{"compound": "(001)-oriented NbRhP surface", "space_group": "Pnma, #62", "system": "Nb termination above P", "method": "r2SCAN", "direction-averaged surface stress (tensile positive) [N/m]": 2.6}